Calculated properties

HSE06 predicts that antisite Nb on the Bi sublattice (Nb_Bi) in BiNbO4 (bismuth orthoniobate) [P-1] (site multiplicity 2, Wyckoff letter i, coordinates 0.22, 0.17, 0.13) has a (2+/+) thermodynamic transition level above the valence band edge of 3.00 eV, a (2+/+) thermodynamic transition level below the conduction band edge of 0.85 eV, a (+/0) thermodynamic transition level above the valence band edge of 3.23 eV and a (+/0) thermodynamic transition level below the conduction band edge of 0.61 eV.